First-principles data

| crystal | system | method | remark | result |
|---|---|---|---|---|
| BHBr<sub>2</sub>* → BBr<sub>2</sub>* + H* on Mo(111) | - | harmonic transition-state theory on rev-vdW-DF2 | this method missed its lab check on barriers; only an estimate, as no saddle converged; a reactant or product has no intact minimum; further bonds break past the saddle | log10 of the forward rate constant in s⁻¹ (200 °C) 6.7; log10 of the forward rate constant in s⁻¹ (300 °C) 7.8; log10 of the forward rate constant in s⁻¹ (400 °C) 8.7; log10 of the reaction probability per collision from the gas (300 °C) 0.0 |
| formation of AlBr<sub>2</sub>* and CH<sub>3</sub>CH(CH<sub>2</sub>)CH<sub>3</sub>* from Al(CH<sub>3</sub>CH(CH<sub>2</sub>)CH<sub>3</sub>)Br<sub>2</sub>* on the Al-terminated γ-TiAl(110) slab | - | harmonic transition-state theory on RPBE//rev-vdW-DF2 | the saddle has no imaginary mode on a rigid slab | log10 of the forward rate constant in s⁻¹ (200 °C) 8.5; log10 of the forward rate constant in s⁻¹ (300 °C) 9.1; log10 of the forward rate constant in s⁻¹ (400 °C) 9.6; log10 of the backward rate constant in s⁻¹ (300 °C, per site at unit coverages) 9.1; log10 of the reaction probability per collision from the gas (300 °C) -2.2 |
| BHF* → BF* + H* on W(110) | - | harmonic transition-state theory on r²SCAN+rVV10//rev-vdW-DF2 | the same calculation in rev-vdW-DF2 missed its lab check on barriers | log10 of the forward rate constant in s⁻¹ (200 °C) 12.3; log10 of the forward rate constant in s⁻¹ (300 °C) 12.4; log10 of the forward rate constant in s⁻¹ (400 °C) 12.5; log10 of the backward rate constant in s⁻¹ (300 °C, per site at unit coverages) 9.2 |
| the reaction CH2C(C)OH* → CHC(C)OH* + H* on Ir(211) | - | harmonic transition-state theory on r²SCAN+rVV10//rev-vdW-DF2 | the same calculation in rev-vdW-DF2 missed its lab check on barriers | log10 of the forward rate constant in s⁻¹ (200 °C) 13.0; log10 of the forward rate constant in s⁻¹ (300 °C) 13.1; log10 of the forward rate constant in s⁻¹ (400 °C) 13.1; log10 of the backward rate constant in s⁻¹ (300 °C, per site at unit coverages) 4.4 |
| CH<sub>3</sub>NH<sub>2</sub>* dissociation to CH<sub>2</sub>NH<sub>2</sub>* + H* over the hexagonal MoSi<sub>2</sub>(10-11) surface with Si termination | - | harmonic transition-state theory on r²SCAN+rVV10//rev-vdW-DF2 | the same calculation in rev-vdW-DF2 missed its lab check on barriers | log10 of the forward rate constant in s⁻¹ (200 °C) -2.5; log10 of the forward rate constant in s⁻¹ (300 °C) 0.0; log10 of the forward rate constant in s⁻¹ (400 °C) 1.9; log10 of the reaction probability per collision from the gas (300 °C) -5.1 |
| breakdown of CH<sub>2</sub>C(O)CHN(CH<sub>2</sub>)CH<sub>2</sub>O already adsorbed on copper (111) into CH<sub>2</sub>NCHC(CH<sub>2</sub>)O* and HCHO* | - | harmonic transition-state theory on rev-vdW-DF2 | this method missed its lab check on barriers | log10 of the forward rate constant in s⁻¹ (200 °C) 4.6; log10 of the forward rate constant in s⁻¹ (300 °C) 6.2; log10 of the forward rate constant in s⁻¹ (400 °C) 7.4; log10 of the backward rate constant in s⁻¹ (300 °C, per site at unit coverages) 10.3 |
| *Nb(CH<sub>3</sub>)<sub>3</sub>Cl<sub>2</sub> → *Nb(CH<sub>3</sub>)<sub>2</sub>Cl<sub>2</sub> + *CH<sub>3</sub> on the Si-terminated (10-12) facet of NbSi<sub>2</sub> | - | harmonic transition-state theory on r²SCAN+rVV10//rev-vdW-DF2 | the same calculation in rev-vdW-DF2 missed its lab check on barriers | log10 of the forward rate constant in s⁻¹ (200 °C) 11.3; log10 of the forward rate constant in s⁻¹ (300 °C) 11.7; log10 of the forward rate constant in s⁻¹ (400 °C) 11.9; log10 of the reaction probability per collision from the gas (300 °C) 0.0 |
| the reaction CH3C(CH3)NCCH2* → CH3C(CH2)NCCH2* + H* on Si-terminated NiSi2(111) | - | harmonic transition-state theory on rev-vdW-DF2 | this method missed its lab check on barriers | log10 of the forward rate constant in s⁻¹ (200 °C) 5.0; log10 of the forward rate constant in s⁻¹ (300 °C) 6.2; log10 of the forward rate constant in s⁻¹ (400 °C) 7.1; log10 of the backward rate constant in s⁻¹ (300 °C, per site at unit coverages) 7.0 |
| surface reaction CH<sub>3</sub>NH<sub>2</sub>(a) → CH<sub>3</sub>(a) + NH<sub>2</sub>(a) on Si-terminated MnP-structured RhSi(011) (axes b < a < c) | - | harmonic transition-state theory on optB88-vdW//rev-vdW-DF2 | the same calculation in rev-vdW-DF2 missed its lab check on barriers | log10 of the forward rate constant in s⁻¹ (200 °C) -4.0; log10 of the forward rate constant in s⁻¹ (300 °C) -0.9; log10 of the forward rate constant in s⁻¹ (400 °C) 1.2; log10 of the backward rate constant in s⁻¹ (300 °C, per site at unit coverages) -9.7; log10 of the reaction probability per collision from the gas (300 °C) -5.7 |
| splitting of Ir(CH<sub>2</sub>CHCH<sub>2</sub>)(CO)<sub>3</sub>* into Ir(CO)<sub>3</sub>* + CH<sub>2</sub>CHCH<sub>2</sub>* on the mixed aluminum/iridium-terminated IrAl(110) surface | - | harmonic transition-state theory on RPBE//rev-vdW-DF2 | - | log10 of the forward rate constant in s⁻¹ (200 °C) 11.2; log10 of the forward rate constant in s⁻¹ (300 °C) 11.7; log10 of the forward rate constant in s⁻¹ (400 °C) 12.1; log10 of the backward rate constant in s⁻¹ (300 °C, per site at unit coverages) 5.1; log10 of the reaction probability per collision from the gas (300 °C) 0.0 |
| decomposition of adsorbed CH<sub>3</sub>N to adsorbed CH<sub>2</sub>N and adsorbed H on silicon-terminated TiSi(210) (indexed with b < c < a) | - | harmonic transition-state theory on RPBE//rev-vdW-DF2 | - | log10 of the forward rate constant in s⁻¹ (200 °C) 4.2; log10 of the forward rate constant in s⁻¹ (300 °C) 5.6; log10 of the forward rate constant in s⁻¹ (400 °C) 6.7; log10 of the backward rate constant in s⁻¹ (300 °C, per site at unit coverages) 11.4 |
| reaction N2H4* → 2 NH2* on Ru(0001) precovered with 1.9 (EtCp) per nm² | simulation cell of 1.59 nm² in the surface plane | harmonic transition-state theory on RPBE//rev-vdW-DF2 | the reactant is unbound in this method, so this means little | log10 of the forward rate constant in s⁻¹ (200 °C) 10.5; log10 of the forward rate constant in s⁻¹ (300 °C) 11.0; log10 of the forward rate constant in s⁻¹ (400 °C) 11.3 |
| surface decomposition of CH<sub>3</sub>CH(CH<sub>3</sub>)NCCH<sub>3</sub>* to CH<sub>3</sub>C(CH<sub>3</sub>)NCCH<sub>3</sub>* + H* on the Si termination of CoSi<sub>2</sub>(111) | - | harmonic transition-state theory on r²SCAN+rVV10//rev-vdW-DF2 | the same calculation in rev-vdW-DF2 missed its lab check on barriers | log10 of the forward rate constant in s⁻¹ (200 °C) -0.9; log10 of the forward rate constant in s⁻¹ (300 °C) 1.4; log10 of the forward rate constant in s⁻¹ (400 °C) 3.1; log10 of the backward rate constant in s⁻¹ (300 °C, per site at unit coverages) 5.5 |
| the reaction Mo(NH2)Cl* → Mo(HCl)(NH)* on Mo/N-terminated β-Mo2N(001) | - | harmonic transition-state theory on optB88-vdW//rev-vdW-DF2 | the same calculation in rev-vdW-DF2 missed its lab check on barriers; the program warned about an electronic state | log10 of the forward rate constant in s⁻¹ (200 °C) -14.2; log10 of the forward rate constant in s⁻¹ (300 °C) -9.2; log10 of the forward rate constant in s⁻¹ (400 °C) -5.7 |
| AlF<sub>3</sub>* → AlF<sub>2</sub>* + F* on Al/Ni-terminated NiAl(110) | - | harmonic transition-state theory on r²SCAN+rVV10//rev-vdW-DF2 | the same calculation in rev-vdW-DF2 missed its lab check on barriers; no saddle was found on the path | log10 of the forward rate constant in s⁻¹ (200 °C) 5.6; log10 of the forward rate constant in s⁻¹ (300 °C) 7.2; log10 of the forward rate constant in s⁻¹ (400 °C) 8.3; log10 of the backward rate constant in s⁻¹ (300 °C, per site at unit coverages) 13.1; log10 of the reaction probability per collision from the gas (300 °C) 0.0 |
| O<sub>3</sub>* → O<sub>2</sub>* + O* on Pt(111) | - | harmonic transition-state theory on r²SCAN+rVV10//rev-vdW-DF2 | the same calculation in rev-vdW-DF2 missed its lab check on barriers; it probably has a faster way to split | log10 of the forward rate constant in s⁻¹ (200 °C) 11.8; log10 of the forward rate constant in s⁻¹ (300 °C) 11.9; log10 of the forward rate constant in s⁻¹ (400 °C) 12.0; log10 of the backward rate constant in s⁻¹ (300 °C, per site at unit coverages) -4.5; log10 of the reaction probability per collision from the gas (300 °C) 0.0 |
| surface decomposition of Al(CH<sub>3</sub>)F* to Al(CH<sub>3</sub>)* + F* on the Al termination of Al<sub>3</sub>Ti(110) | - | harmonic transition-state theory on optB88-vdW//rev-vdW-DF2 | the same calculation in rev-vdW-DF2 missed its lab check on barriers | log10 of the forward rate constant in s⁻¹ (200 °C) 7.7; log10 of the forward rate constant in s⁻¹ (300 °C) 8.6; log10 of the forward rate constant in s⁻¹ (400 °C) 9.3; log10 of the backward rate constant in s⁻¹ (300 °C, per site at unit coverages) 12.1 |
| dissociation of adsorbed CH<sub>4</sub> into CH<sub>3</sub>* and H* on Si-terminated t-WSi<sub>2</sub>(112) (tetragonal) | - | harmonic transition-state theory on rev-vdW-DF2 | this method missed its lab check on barriers | log10 of the forward rate constant in s⁻¹ (200 °C) -3.5; log10 of the forward rate constant in s⁻¹ (300 °C) -1.2; log10 of the forward rate constant in s⁻¹ (400 °C) 0.5; log10 of the backward rate constant in s⁻¹ (300 °C, per site at unit coverages) -6.5; log10 of the reaction probability per collision from the gas (300 °C) -12.4 |
| reaction Al(CH3CH(CH2)CH3)3* → Al(CH3CH(CH2)CH3)2* + CH3CH(CH2)CH3* on Al-terminated θ-CuAl2(001) precovered with 2.7 CH3CH(CH2)CH3 per nm² | simulation cell of 1.83 nm² in the surface plane | harmonic transition-state theory on r²SCAN+rVV10//rev-vdW-DF2 | the same calculation in rev-vdW-DF2 missed its lab check on clean surfaces' barriers; the layer rearranges into a higher form than its reference, and a lower one may exist; it may split as it lands; the search may have missed a lower arrangement of the layer; no saddle, as the path falls straight to the products; may be too fast, as any rise to the separated fragments isn't counted | log10 of the forward rate constant in s⁻¹ (200 °C) 8.7; log10 of the forward rate constant in s⁻¹ (300 °C) 9.5; log10 of the forward rate constant in s⁻¹ (400 °C) 10.0 |
| elementary step C<sub>2</sub>H<sub>4</sub>* → CH<sub>2</sub>CH* + H* on the Ru/Si-terminated (110) surface of RuSi in the CsCl structure type | - | harmonic transition-state theory on rev-vdW-DF2 | this method missed its lab check on barriers | log10 of the forward rate constant in s⁻¹ (200 °C) 4.5; log10 of the forward rate constant in s⁻¹ (300 °C) 5.9; log10 of the forward rate constant in s⁻¹ (400 °C) 6.9; log10 of the backward rate constant in s⁻¹ (300 °C, per site at unit coverages) 7.6; log10 of the reaction probability per collision from the gas (300 °C) -2.5 |
| AlCl₄* → AlCl₃* + Cl* on the Al-terminated Al₃Ta(110) surface | - | harmonic transition-state theory on optB88-vdW//rev-vdW-DF2 | the same calculation in rev-vdW-DF2 missed its lab check on barriers | log10 of the forward rate constant in s⁻¹ (200 °C) 12.0; log10 of the forward rate constant in s⁻¹ (300 °C) 12.1; log10 of the forward rate constant in s⁻¹ (400 °C) 12.1; log10 of the backward rate constant in s⁻¹ (300 °C, per site at unit coverages) 9.8 |
| reaction Ta(N(CH3)2)3(NH)* → Ta(N(CH3)2)3* + NH* on N-terminated ε-TaN(10-11) | - | harmonic transition-state theory on r²SCAN+rVV10//rev-vdW-DF2 | the same calculation in rev-vdW-DF2 missed its lab check on barriers; the saddle has no imaginary mode on a rigid slab | log10 of the forward rate constant in s⁻¹ (200 °C) 0.7; log10 of the forward rate constant in s⁻¹ (300 °C) 2.8; log10 of the forward rate constant in s⁻¹ (400 °C) 4.2; log10 of the backward rate constant in s⁻¹ (300 °C, per site at unit coverages) 3.3 |
| CH<sub>2</sub>CH* → CH<sub>2</sub>C* + H* on Rh(111) | - | harmonic transition-state theory on rev-vdW-DF2 | this method missed its lab check on barriers | log10 of the forward rate constant in s⁻¹ (200 °C) 12.3; log10 of the forward rate constant in s⁻¹ (300 °C) 12.5; log10 of the forward rate constant in s⁻¹ (400 °C) 12.6; log10 of the backward rate constant in s⁻¹ (300 °C, per site at unit coverages) 7.7 |
| the reaction SiHCl* → SiCl* + H* on Si-terminated TaSi2(10-12) | - | harmonic transition-state theory on r²SCAN+rVV10//rev-vdW-DF2 | the same calculation in rev-vdW-DF2 missed its lab check on barriers | log10 of the forward rate constant in s⁻¹ (200 °C) 13.0; log10 of the forward rate constant in s⁻¹ (300 °C) 13.1; log10 of the forward rate constant in s⁻¹ (400 °C) 13.1; log10 of the backward rate constant in s⁻¹ (300 °C, per site at unit coverages) 10.0 |